Relaxed structures from a DFT study of interstitial O near the interface of amorphous HfO2 on amorphous SiO2

They can include metastable forms and reference structures, such as a clean host or a free molecule. Learned potentials proposed many of the starting structures, and made any amorphous part.

A periodic cell (Hf40O151Si35, charge -2), relaxed in r2SCAN:
226
Lattice="11 0 0 0 11 0 0 0 24.3671" pbc="T T T"
O 6.98 3.697 0.036
O 5.264 10.188 0.018
Si 7.947 2.386 0.158
Hf 8.053 7.331 0.183
Hf 3.303 10.818 0.151
O 1.231 3.218 0.53
O 0.705 8.787 0.487
O 6.973 1.276 0.897
Hf 4.334 7.685 0.869
O 9.279 2.814 1.017
O 1.637 0.296 1.138
Hf 10.61 4.617 1.163
O 6.265 7.994 1.233
O 9.039 8.724 1.401
Hf 10.797 10.459 1.352
O 8.757 5.817 1.48
Hf 7.26 10.084 1.489
O 3.964 0.94 1.81
O 3.381 9.294 1.891
O 8.972 0.174 1.951
Hf 2.171 2.078 2.075
O 0.708 5.87 2.253
O 3.522 6.759 2.448
O 4.216 3.449 2.489
Hf 5.66 2.005 2.633
O 0.153 1.355 2.747
O 0.262 9.186 2.947
O 5.836 10.801 2.889
O 7.401 3.039 2.957
Hf 9.259 1.907 3.095
O 9.874 4.123 3.204
Hf 1.73 7.702 3.208
Hf 7.96 5 3.282
O 7.59 9.178 3.319
O 1.498 3.422 3.396
Hf 9.404 8.333 3.419
Hf 3.769 10.487 3.494
O 6.069 5.575 3.638
Hf 4.122 5.152 3.665
O 2.522 0.99 3.884
Hf 0.482 5.029 4.302
O 8.47 6.721 4.318
O 8.243 0.628 4.365
O 0.04 7.166 4.379
O 2.293 6.015 4.541
O 2.811 8.805 4.481
O 5.374 1.689 4.552
Hf 6.716 10.154 4.854
Hf 1.205 2.017 5.052
O 10.103 2.329 5.112
O 4.729 10.233 5.226
O 3.961 3.915 5.257
O 9.401 9.143 5.303
O 7.769 4.494 5.42
O 6.231 8.219 5.468
O 4.575 6.328 5.595
O 0.385 0.189 5.701
O 1.394 3.933 5.787
Hf 6.658 6.278 5.819
O 10.285 5.346 5.967
Hf 9.297 0.324 6.09
Hf 9.985 7.357 6.214
Hf 4.211 8.428 6.181
Hf 4.553 2.248 6.303
O 2.521 1.663 6.593
Hf 9.229 3.639 6.559
Hf 2.882 5.206 6.584
O 7.394 10.663 6.669
O 8.519 1.856 7.145
O 8.229 6.92 7.081
O 0.575 8.131 7.161
Hf 0.944 10.169 7.286
O 6.07 2.959 7.388
O 2.885 9.776 7.4
O 3.286 7.07 7.488
O 4.962 0.67 7.591
O 9.925 10.364 7.806
O 0.103 3.08 7.883
O 3.577 3.719 7.868
O 1.352 5.595 7.937
O 5.193 8.826 7.888
O 6.079 5.84 7.954
Hf 6.906 1.047 8.233
O 8.955 4.383 8.373
Hf 1.943 2.313 8.496
O 1.005 0.523 8.764
Hf 1.774 7.475 8.815
Hf 7.97 6.13 9.002
Hf 4.158 10.459 9.031
Hf 5.39 4.026 9.133
Hf 10.955 4.66 9.17
O 9.967 6.57 9.289
Hf 5.02 7.468 9.347
O 8.552 1.053 9.638
O 3.377 1.375 9.61
O 6.226 10.482 9.557
O 3.301 8.544 9.687
O 0.553 8.959 9.709
O 6.345 2.307 9.789
O 4.101 5.782 9.833
O 7.031 7.685 9.81
Hf 10.236 10.857 9.839
O 1.542 3.611 10.08
O 7.108 4.681 10.159
O 1.266 6.273 10.447
Hf 8.176 2.876 10.613
O 4.332 3.627 10.828
O 10.014 3.738 10.77
O 9.214 9.305 10.807
Hf 10.559 7.635 10.983
Hf 7.178 9.43 10.991
O 10.715 1.132 11.173
O 4.063 10.688 11.235
Hf 2.886 5.039 11.34
O 5.191 8.417 11.322
Hf 3.78 1.823 11.65
O 8.949 6.671 11.804
Hf 0.512 2.769 12.018
Si 4.212 9.414 12.204
O 7.243 10.945 12.206
O 2.489 3.395 12.408
O 2.107 0.998 12.462
O 7.785 2.478 12.46
O 0.474 7.396 12.706
O 5.308 1.67 12.882
Si 6.862 1.268 13.046
O 3.456 6.104 12.963
O 7.287 8.226 12.958
O 2.854 8.944 12.973
O 0.052 4.353 13.151
Si 8.403 7.036 13.259
O 5.19 9.762 13.481
O 0.18 1.905 13.847
Si 1.467 0.983 13.954
O 7.723 5.801 14.057
Si 6.181 8.673 14.112
O 9.484 7.775 14.225
Si 0.043 7.261 14.251
O 1.111 10.461 14.318
Si 4.243 6.156 14.36
O 5.408 7.303 14.404
Si 2.119 9.217 14.409
O 7.247 0.963 14.607
O 4.815 4.653 14.597
Si 10.786 4.333 14.723
O 2.593 1.507 15.001
O 1.172 8.089 15.04
O 9.252 3.895 15.058
O 0 5.9 15.089
O 7.05 9.361 15.283
Si 8.065 4.914 15.38
O 3.26 9.488 15.53
Si 7.538 10.863 15.727
O 3.501 6.518 15.789
O 0.639 3.639 15.909
Si 5.266 3.909 15.964
O 6.865 4.01 15.96
O 4.793 2.38 16.066
O 9.085 10.893 16.227
Si 3.337 1.778 16.39
O 8.498 5.963 16.547
O 0.292 1.196 16.949
O 6.671 0.167 17.064
Si 3.376 9.867 17.081
Si 0.866 2.72 17.188
O 4.567 4.642 17.24
Si 4.191 6.216 17.235
O 3.442 0.444 17.269
O 2.464 2.725 17.368
Si 9.916 0.509 17.468
O 5.643 6.912 17.47
O 4.789 9.369 17.658
O 2.275 9.165 18.031
Si 8.841 5.759 18.099
Si 6.108 10.139 18.154
O 9.085 1.665 18.267
O 3.205 6.696 18.416
O 8.78 4.204 18.479
O 10.228 6.47 18.51
O 7.09 8.889 18.489
O 0.189 3.224 18.58
O 10.201 10.382 18.598
Si 6.501 7.393 18.751
Si 9.649 2.983 19.026
O 7.736 6.436 19.03
Si 2.542 7.999 19.125
O 5.842 10.988 19.496
O 1.163 7.584 19.767
Si 10.637 7.161 19.911
O 5.681 7.269 20.123
Si 9.769 10.1 20.136
O 9.807 8.498 20.313
O 3.467 8.543 20.361
O 8.281 10.627 20.476
O 9.505 2.85 20.639
Si 6.87 0.376 20.669
O 7.062 1.971 20.731
O 10.477 6.091 21.12
O 10.77 10.897 21.14
Si 4.544 7.643 21.18
Si 8.181 2.789 21.573
O 3.771 6.322 21.695
O 7.63 4.264 21.91
O 6.183 10.917 22.052
O 5.31 8.447 22.38
O 0.915 1.89 22.531
Si 0.344 0.351 22.585
O 1.014 7.504 22.607
O 5.101 4.291 22.674
Si 10.662 6.553 22.671
O 2.512 4.146 22.757
Si 3.77 5.196 22.876
O 1.646 10.302 22.853
O 8.415 2.022 22.994
Si 6.611 4.645 23.125
Si 6.1 9.688 23.07
O 9.409 7.412 23.151
Si 1.945 2.782 23.442
O 6.781 6.167 23.541
Si 1.527 8.729 23.502
O 10.796 5.313 23.703
O 10.383 0.087 23.824
O 3.122 8.699 23.832
O 7.506 9.329 23.77
O 3.132 1.754 23.859
O 3.855 6.004 24.262

A periodic cell (Hf40O151Si35), relaxed in r2SCAN:
226
Lattice="11 0 0 0 11 0 0 0 24.3671" pbc="T T T"
O 7.037 3.713 0.098
Hf 8.04 7.389 0.141
Si 7.994 2.394 0.194
Hf 3.344 10.779 0.222
O 1.195 3.283 0.58
O 0.844 8.738 0.609
O 7.023 1.276 0.921
Hf 4.341 7.601 0.906
O 9.311 2.817 1.086
Hf 10.588 4.637 1.141
O 6.247 8.069 1.203
O 1.651 0.281 1.273
O 9.043 8.73 1.395
Hf 10.832 10.421 1.402
O 8.718 5.859 1.49
Hf 7.265 10.113 1.47
O 3.505 9.315 1.847
O 3.996 0.912 1.871
O 9.009 0.16 1.979
Hf 2.236 2.115 2.074
O 0.655 5.872 2.279
O 4.153 3.394 2.526
O 3.442 6.734 2.488
Hf 5.651 1.974 2.705
O 0.156 1.381 2.913
O 5.846 10.817 2.927
O 7.375 3.026 2.977
O 0.187 9.145 3.017
Hf 9.237 1.892 3.114
O 9.812 4.136 3.224
Hf 7.898 4.985 3.21
Hf 1.609 7.631 3.217
O 7.536 9.143 3.29
O 1.507 3.458 3.418
Hf 9.323 8.286 3.41
Hf 3.731 10.47 3.495
O 5.973 5.512 3.625
Hf 4.001 5.102 3.677
O 2.543 1.015 3.921
Hf 0.383 4.981 4.336
O 8.339 6.67 4.339
O 8.175 0.598 4.366
O 10.905 7.098 4.401
O 2.751 8.774 4.437
O 5.35 1.708 4.634
O 2.182 5.986 4.592
Hf 6.675 10.098 4.848
Hf 1.117 1.966 5.003
O 9.997 2.324 5.169
O 4.685 10.184 5.214
O 3.877 3.891 5.321
O 9.259 9.092 5.314
O 7.638 4.424 5.441
O 6.141 8.171 5.437
O 4.472 6.293 5.573
O 0.283 0.155 5.71
Hf 6.536 6.221 5.704
O 1.271 3.872 5.829
O 10.174 5.293 6.031
Hf 9.198 0.333 6.083
Hf 4.109 8.374 6.115
Hf 9.817 7.295 6.22
Hf 4.448 2.208 6.347
O 2.424 1.642 6.619
Hf 9.076 3.612 6.577
Hf 2.749 5.15 6.59
O 7.291 10.644 6.699
O 8.038 6.794 7.066
O 0.455 8.028 7.125
O 8.374 1.825 7.158
O 2.767 9.727 7.322
Hf 0.81 10.07 7.267
O 3.141 7.021 7.448
O 4.886 0.561 7.528
O 5.921 2.881 7.598
O 9.784 10.32 7.783
O 3.426 3.685 7.935
O 5.069 8.745 7.876
O 10.991 3.037 8.008
O 1.252 5.482 8.041
O 5.828 5.753 8.059
Hf 6.766 0.975 8.231
Hf 1.821 2.246 8.502
O 8.791 4.243 8.481
O 0.88 0.464 8.721
Hf 1.651 7.392 8.796
Hf 4.011 10.335 8.928
Hf 7.783 6.024 8.955
Hf 5.112 3.996 9.241
Hf 10.802 4.613 9.24
O 9.788 6.492 9.226
Hf 4.876 7.351 9.303
O 3.329 1.279 9.491
O 3.158 8.481 9.639
O 0.411 8.938 9.571
O 6.081 10.44 9.588
O 8.427 1.127 9.665
O 6.909 7.586 9.795
Hf 10.075 10.811 9.757
O 3.779 5.771 9.913
O 5.962 2.19 10.059
O 6.87 4.615 10.202
O 1.371 3.52 10.284
O 1.052 6.264 10.507
Hf 7.952 2.889 10.631
O 9.03 9.259 10.633
O 9.822 3.685 10.91
Hf 10.386 7.676 10.876
O 3.99 3.623 11.002
Hf 7.02 9.329 10.983
O 10.814 0.891 11.194
O 5.072 8.294 11.249
O 3.853 10.566 11.225
Hf 4.182 1.649 11.385
Hf 2.571 5.037 11.435
Hf 0.267 2.615 11.926
O 8.956 6.603 11.86
Si 4.117 9.27 12.151
O 7.338 10.844 12.174
O 2.382 1.914 12.365
O 7.828 2.386 12.495
O 0.296 7.965 12.563
O 5.406 1.504 12.908
O 7.208 8.133 12.943
O 1.039 4.369 12.969
O 3.437 5.831 13.023
O 2.859 8.697 12.985
Si 6.968 1.122 13.077
Si 8.368 7.002 13.289
O 5.172 9.676 13.348
O 0.361 1.988 13.834
Si 1.879 1.475 13.882
O 1.962 10.896 13.994
O 7.705 5.795 14.128
Si 0.024 7.651 14.114
Si 6.073 8.566 14.085
O 9.704 4.164 14.303
O 9.41 7.748 14.284
Si 0.293 4.604 14.441
Si 4.272 5.947 14.386
O 5.292 7.213 14.37
Si 2.269 9.381 14.354
O 7.35 0.783 14.619
O 5.056 4.541 14.623
O 0.455 6.195 14.622
O 2.849 2.186 14.944
O 0.937 8.693 14.935
Si 8.441 4.762 15.148
O 6.88 9.221 15.304
O 3.388 9.354 15.515
Si 7.704 10.592 15.63
O 9.287 10.124 15.672
O 7.274 3.804 15.765
O 3.455 6.23 15.779
O 0.798 4.001 15.863
O 9.862 0.43 16.003
Si 5.661 3.896 15.99
O 5.043 2.427 16.317
Si 3.469 2.05 16.432
O 9.151 5.508 16.393
O 3.133 0.578 16.985
Si 3.51 10.014 16.982
O 7.395 0.046 17.148
O 0.626 1.636 17.122
Si 1.083 3.192 17.23
O 5.147 4.851 17.223
Si 4.195 6.181 17.229
O 2.699 3.127 17.388
O 5.046 10.021 17.361
Si 10.288 0.84 17.549
O 5.239 7.388 17.547
Si 8.96 5.817 17.957
O 2.624 9.129 17.993
O 7.607 6.611 18.151
Si 6.348 10.381 18.173
O 9.383 1.954 18.323
O 3.061 6.446 18.366
O 10.209 6.687 18.479
O 0.31 3.742 18.562
O 10.451 10.61 18.581
Si 6.399 7.479 18.678
O 8.801 4.457 18.807
O 6.901 9.005 18.814
Si 2.681 7.895 19.042
Si 9.842 3.284 19.138
O 6.061 0.412 19.367
O 1.25 7.741 19.716
Si 10.718 7.316 19.87
O 5.912 6.938 20.131
Si 9.936 10.262 20.093
O 3.74 8.347 20.196
O 9.892 8.66 20.247
O 8.467 10.858 20.353
Si 7.057 0.59 20.617
O 9.748 3.015 20.748
O 7.265 2.168 20.799
O 10.535 6.22 21.061
Si 4.762 7.503 21.13
O 10.932 10.942 21.177
Si 8.399 2.931 21.655
O 3.904 6.291 21.761
O 6.357 10.955 21.916
O 7.818 4.385 22.045
O 5.463 8.479 22.238
O 0.987 1.88 22.62
Si 10.664 6.596 22.641
O 1.019 7.543 22.642
Si 0.435 0.34 22.655
O 5.199 4.232 22.685
O 2.58 4.121 22.786
Si 3.866 5.136 22.91
Si 6.167 9.757 22.957
O 1.742 10.295 22.973
O 8.561 2.092 23.053
O 9.394 7.438 23.111
Si 6.679 4.657 23.178
Si 1.964 2.816 23.53
O 6.733 6.186 23.609
Si 1.608 8.693 23.576
O 10.773 5.347 23.681
O 3.21 8.612 23.844
O 7.524 9.382 23.767
O 10.449 0.019 23.863
O 3.104 1.824 24.119
O 5.28 10.336 24.202
O 3.917 5.894 24.328

A periodic cell (Hf40O151Si35), relaxed in r2SCAN:
226
Lattice="11 0 0 0 11 0 0 0 24.3671" pbc="T T T"
O 7.038 3.731 0.081
Si 7.983 2.406 0.199
Hf 8.054 7.386 0.167
Hf 3.335 10.794 0.232
O 1.225 3.292 0.568
O 0.818 8.765 0.591
O 7.017 1.289 0.931
Hf 4.352 7.629 0.917
O 9.3 2.839 1.085
Hf 10.614 4.631 1.163
O 6.266 8.035 1.237
O 1.669 0.285 1.28
O 9.055 8.756 1.401
Hf 10.831 10.449 1.403
O 8.73 5.876 1.519
Hf 7.268 10.12 1.486
O 4.003 0.92 1.882
O 3.452 9.298 1.904
O 9.008 0.179 1.987
Hf 2.238 2.129 2.081
O 0.671 5.899 2.276
O 4.168 3.401 2.537
O 3.472 6.736 2.491
Hf 5.655 1.98 2.747
O 0.167 1.444 2.842
O 5.853 10.817 2.941
O 7.382 3.04 2.992
O 0.205 9.165 3.009
Hf 9.25 1.917 3.102
O 9.832 4.152 3.23
Hf 7.912 4.997 3.23
Hf 1.649 7.662 3.207
O 7.558 9.144 3.303
O 1.531 3.493 3.417
Hf 9.354 8.29 3.398
Hf 3.735 10.491 3.509
Hf 4.01 5.103 3.701
O 5.991 5.513 3.653
O 2.543 1.038 3.93
Hf 0.403 5.029 4.332
O 8.168 0.619 4.36
O 8.374 6.679 4.364
O 10.934 7.128 4.4
O 2.689 8.814 4.507
O 2.21 6.017 4.585
O 5.305 1.697 4.663
Hf 6.694 10.085 4.855
Hf 1.148 2.031 5.016
O 10.007 2.347 5.164
O 4.711 10.134 5.195
O 3.852 3.877 5.325
O 9.308 9.111 5.303
O 0.262 0.191 5.5
O 7.662 4.425 5.457
O 6.186 8.149 5.451
O 4.496 6.262 5.595
Hf 6.554 6.202 5.733
O 1.26 3.931 5.827
Hf 9.213 0.37 6.045
O 10.179 5.315 6.024
Hf 4.149 8.332 6.118
Hf 9.804 7.297 6.206
Hf 4.395 2.215 6.399
O 2.38 1.658 6.65
Hf 9.113 3.621 6.584
Hf 2.752 5.133 6.632
O 7.342 10.632 6.705
Hf 0.933 9.985 6.885
O 8.06 6.791 7.092
O 0.459 8.011 7.129
O 8.39 1.834 7.157
O 2.852 9.651 7.222
O 4.907 0.534 7.498
O 3.17 7.005 7.477
O 5.915 2.87 7.622
O 9.923 10.31 7.683
O 5.111 8.732 7.875
O 0.015 3.053 7.977
O 3.424 3.693 7.957
O 1.236 5.538 8.041
O 5.846 5.768 8.076
Hf 6.784 0.957 8.223
O 1.126 0.154 8.442
O 8.817 4.245 8.491
Hf 1.678 2.079 8.678
Hf 1.671 7.432 8.807
Hf 3.993 10.339 8.887
Hf 7.798 6.017 8.977
Hf 5.105 3.998 9.239
Hf 10.843 4.641 9.229
O 9.79 6.49 9.303
Hf 4.927 7.385 9.331
O 3.374 1.275 9.489
O 3.2 8.508 9.642
O 6.079 10.442 9.575
Hf 10.283 10.747 9.574
O 8.483 1.074 9.655
O 0.441 8.924 9.664
O 6.965 7.605 9.818
O 3.833 5.793 9.942
O 5.973 2.172 10.068
O 6.882 4.6 10.189
O 0.298 1.331 10.29
O 1.422 3.644 10.274
O 1.093 6.314 10.523
Hf 7.988 2.873 10.558
O 9.119 9.339 10.646
O 9.842 3.688 10.902
Hf 10.4 7.681 10.931
O 3.995 3.62 11.021
Hf 7.103 9.39 10.959
O 5.152 8.346 11.286
O 3.873 10.582 11.272
Hf 4.249 1.651 11.364
Hf 2.613 5.082 11.413
Hf 0.277 2.604 11.836
O 8.977 6.646 11.959
Si 4.195 9.302 12.198
O 7.29 10.898 12.175
O 2.355 1.838 12.324
O 7.813 2.446 12.43
O 0.35 7.959 12.608
O 10.64 0.958 12.859
O 5.404 1.571 12.947
O 0.993 4.257 12.987
O 3.458 5.889 13.018
O 7.273 8.238 13.003
O 2.958 8.644 13.019
Si 6.976 1.201 13.063
Si 8.395 7.084 13.375
O 5.193 9.753 13.431
Si 1.953 1.354 13.816
O 0.316 1.792 13.898
O 2.055 10.806 14.025
Si 0.061 7.635 14.148
O 7.708 5.893 14.222
Si 6.153 8.683 14.155
O 9.62 4.15 14.272
Si 0.213 4.572 14.414
Si 4.312 6.046 14.369
O 5.353 7.311 14.401
O 9.462 7.822 14.362
Si 2.364 9.283 14.397
O 7.433 0.929 14.591
O 5.065 4.622 14.608
O 0.427 6.145 14.622
O 2.767 2.195 14.888
O 1.018 8.626 14.984
Si 8.396 4.766 15.168
O 7.019 9.392 15.327
O 3.446 9.266 15.597
O 3.459 6.303 15.745
O 7.212 3.817 15.773
O 0.685 3.853 15.783
Si 7.633 10.864 15.766
Si 5.593 3.929 15.978
O 4.923 2.474 16.277
O 9.176 10.911 16.292
Si 3.379 2.017 16.384
O 9.157 5.431 16.431
O 3.083 0.516 16.862
O 0.279 1.443 16.869
O 6.786 0.309 17.063
Si 0.866 2.958 17.113
Si 3.358 9.949 17.059
O 5.06 4.848 17.224
Si 4.195 6.236 17.197
O 2.471 2.931 17.367
O 5.308 7.389 17.431
Si 9.98 0.67 17.485
O 4.734 9.874 17.822
Si 8.93 5.74 17.993
O 2.333 9.11 17.982
O 7.614 6.591 18.181
Si 6.158 10.413 18.23
O 9.126 1.833 18.261
O 3.09 6.521 18.347
O 0.133 3.508 18.455
O 10.19 6.573 18.541
Si 6.437 7.561 18.581
O 7.017 9.077 18.554
O 10.365 10.603 18.642
O 8.69 4.37 18.808
Si 9.672 3.131 19.081
Si 2.587 7.911 19.056
O 5.984 0.313 19.536
O 1.211 7.622 19.782
Si 10.669 7.249 19.92
O 5.897 7.151 20.055
Si 9.887 10.223 20.149
O 3.639 8.412 20.198
O 9.861 8.614 20.267
O 8.414 10.791 20.477
Si 7.021 0.557 20.729
O 9.689 2.893 20.695
O 7.215 2.144 20.825
O 10.484 6.181 21.129
Si 4.723 7.591 21.087
O 10.908 10.911 21.204
Si 8.375 2.896 21.656
O 3.94 6.317 21.702
O 7.837 4.371 22.023
O 6.326 0.023 22.075
O 5.415 8.538 22.23
O 1.005 1.899 22.599
Si 0.439 0.362 22.656
O 5.218 4.267 22.657
Si 10.674 6.602 22.687
O 1.044 7.53 22.654
O 2.609 4.144 22.778
Si 3.889 5.178 22.873
Si 6.145 9.752 23.024
O 1.74 10.312 22.969
O 8.551 2.082 23.062
Si 6.701 4.673 23.154
O 9.435 7.478 23.166
Si 1.991 2.83 23.512
O 6.781 6.206 23.566
Si 1.602 8.71 23.574
O 10.779 5.349 23.715
O 7.52 9.363 23.786
O 10.459 0.076 23.878
O 3.202 8.648 23.866
O 3.124 1.817 24.088
O 3.943 5.954 24.283
O 5.286 10.26 24.324

A periodic cell (Hf40O151Si35), relaxed in r2SCAN:
226
Lattice="11 0 0 0 11 0 0 0 24.3671" pbc="T T T"
O 7.04 3.713 0.083
Si 7.994 2.393 0.197
Hf 8.049 7.368 0.168
Hf 3.336 10.773 0.218
O 1.226 3.28 0.565
O 0.836 8.747 0.601
O 7.017 1.277 0.921
Hf 4.347 7.608 0.901
O 9.309 2.815 1.091
Hf 10.611 4.611 1.159
O 6.257 8.027 1.226
O 1.663 0.284 1.265
O 9.052 8.736 1.398
Hf 10.834 10.431 1.407
O 8.73 5.853 1.515
Hf 7.265 10.098 1.473
O 4.005 0.901 1.865
O 3.466 9.292 1.868
O 9.003 0.16 1.975
Hf 2.254 2.114 2.064
O 0.671 5.867 2.279
O 4.163 3.385 2.517
O 3.457 6.714 2.471
Hf 5.66 1.962 2.698
O 0.156 1.371 2.893
O 5.847 10.798 2.927
O 7.38 3.021 2.981
O 0.2 9.144 3.012
Hf 9.237 1.885 3.111
O 9.825 4.124 3.233
Hf 7.913 4.976 3.228
Hf 1.631 7.636 3.203
O 7.541 9.123 3.288
O 1.508 3.451 3.402
Hf 9.338 8.274 3.397
Hf 3.738 10.461 3.495
O 5.99 5.501 3.639
Hf 4.018 5.095 3.675
O 2.549 1.009 3.909
Hf 0.397 4.984 4.331
O 8.172 0.587 4.357
O 8.359 6.663 4.35
O 10.924 7.097 4.389
O 2.754 8.761 4.452
O 5.348 1.69 4.624
O 2.2 5.978 4.583
Hf 6.682 10.076 4.842
Hf 1.124 1.961 4.985
O 10.005 2.306 5.162
O 4.694 10.163 5.212
O 3.88 3.876 5.311
O 9.271 9.09 5.293
O 6.155 8.151 5.441
O 7.662 4.415 5.453
O 4.485 6.273 5.572
O 0.291 0.14 5.661
Hf 6.549 6.203 5.72
O 1.277 3.865 5.816
O 10.189 5.291 6.027
Hf 9.208 0.319 6.06
Hf 4.124 8.35 6.113
Hf 9.828 7.293 6.199
Hf 4.448 2.193 6.336
O 2.426 1.628 6.6
Hf 9.11 3.596 6.583
Hf 2.754 5.139 6.582
O 7.303 10.626 6.69
O 8.385 1.81 7.142
O 8.065 6.792 7.07
O 0.467 8.007 7.114
Hf 0.832 10.048 7.204
O 2.783 9.695 7.327
O 3.141 7.01 7.429
O 4.888 0.544 7.517
O 5.927 2.871 7.579
O 9.803 10.27 7.733
O 3.429 3.664 7.923
O 5.087 8.716 7.878
O 10.998 3.033 7.985
O 1.261 5.479 8.037
O 5.847 5.756 8.038
Hf 6.771 0.954 8.207
Hf 1.819 2.225 8.492
O 8.801 4.217 8.493
O 0.878 0.442 8.648
Hf 1.675 7.387 8.79
Hf 7.803 6.018 8.944
Hf 4.023 10.307 8.922
Hf 5.119 3.999 9.212
Hf 10.832 4.598 9.244
O 9.792 6.457 9.282
Hf 4.917 7.348 9.328
O 3.314 1.23 9.476
O 8.433 1.095 9.633
O 0.427 8.915 9.562
O 6.09 10.428 9.574
O 3.196 8.457 9.655
Hf 10.088 10.773 9.697
O 6.953 7.579 9.805
O 3.812 5.757 9.893
O 5.957 2.172 10.031
O 6.874 4.608 10.177
O 1.393 3.515 10.252
O 1.082 6.255 10.508
Hf 7.984 2.895 10.559
O 9.062 9.249 10.639
O 9.865 3.627 10.892
Hf 10.417 7.665 10.894
O 3.999 3.605 10.969
Hf 7.063 9.352 10.984
O 10.87 0.861 11.087
O 3.876 10.546 11.248
Hf 4.242 1.638 11.32
O 5.152 8.31 11.275
Hf 2.591 5.021 11.421
Hf 0.273 2.54 11.924
O 9.019 6.638 11.966
O 7.33 10.912 12.13
Si 4.201 9.273 12.188
O 2.401 1.913 12.326
O 7.774 2.467 12.422
O 0.383 8.005 12.543
O 5.388 1.537 12.906
Si 6.965 1.193 13.034
O 1.066 4.303 12.962
O 3.501 5.86 12.959
O 7.312 8.258 12.989
O 3.016 8.559 13.038
Si 8.442 7.11 13.375
O 5.233 9.743 13.387
O 0.431 1.148 13.78
Si 2.082 1.323 13.807
O 10.535 2.318 13.827
O 2.521 10.822 13.957
Si 0.135 7.69 14.096
Si 6.176 8.671 14.138
O 9.622 4.429 14.209
Si 4.325 6.04 14.326
O 7.667 6.014 14.274
O 9.533 7.843 14.336
Si 0.252 4.634 14.379
O 5.35 7.316 14.354
Si 2.485 9.283 14.4
O 7.41 0.912 14.563
O 5.079 4.622 14.582
O 0.563 6.216 14.573
O 2.751 2.272 14.891
O 1.043 8.77 14.893
Si 8.393 4.873 15.177
O 7.028 9.377 15.319
O 3.468 6.308 15.698
O 3.487 9.195 15.666
O 0.668 3.941 15.787
O 7.231 3.873 15.758
Si 7.608 10.866 15.753
Si 5.608 3.958 15.966
O 4.923 2.511 16.283
O 9.138 10.931 16.305
Si 3.376 2.05 16.377
O 9.16 5.477 16.458
O 3.094 0.523 16.799
O 0.245 1.489 16.834
O 6.713 0.309 17.017
Si 0.846 3.001 17.085
Si 3.349 9.963 17.086
O 5.072 4.894 17.199
Si 4.199 6.278 17.154
O 2.449 2.937 17.365
O 5.312 7.435 17.39
Si 9.965 0.705 17.473
O 4.683 9.911 17.925
Si 8.92 5.767 18.016
O 2.293 9.155 18.005
O 7.605 6.622 18.19
Si 6.137 10.445 18.232
O 9.109 1.858 18.263
O 3.092 6.571 18.301
O 0.117 3.536 18.439
O 7.004 9.111 18.547
O 10.183 6.596 18.552
Si 6.423 7.595 18.561
O 10.374 10.639 18.628
O 8.677 4.396 18.827
Si 9.666 3.156 19.077
Si 2.575 7.934 19.051
O 6.018 0.376 19.518
O 1.215 7.606 19.79
Si 10.668 7.261 19.929
O 5.87 7.169 20.025
Si 9.904 10.245 20.134
O 3.616 8.418 20.209
O 9.876 8.637 20.263
O 8.435 10.816 20.471
Si 7.042 0.578 20.725
O 9.701 2.91 20.693
O 7.226 2.164 20.849
O 10.47 6.186 21.129
Si 4.711 7.592 21.076
O 10.927 10.918 21.195
Si 8.397 2.91 21.664
O 3.946 6.303 21.689
O 7.857 4.381 22.043
O 6.34 0.01 22.054
O 5.417 8.527 22.22
O 1.005 1.885 22.606
O 5.224 4.251 22.648
Si 0.441 0.348 22.657
Si 10.667 6.588 22.688
O 1.036 7.515 22.658
O 2.611 4.128 22.765
Si 3.892 5.162 22.858
Si 6.151 9.744 23.007
O 1.742 10.295 22.97
O 8.578 2.083 23.065
Si 6.701 4.661 23.159
O 9.429 7.463 23.171
Si 1.995 2.82 23.508
O 6.764 6.192 23.581
Si 1.604 8.692 23.573
O 10.775 5.331 23.712
O 3.207 8.625 23.845
O 7.519 9.347 23.778
O 10.46 0.047 23.875
O 3.128 1.813 24.092
O 3.938 5.931 24.27
O 5.288 10.265 24.298
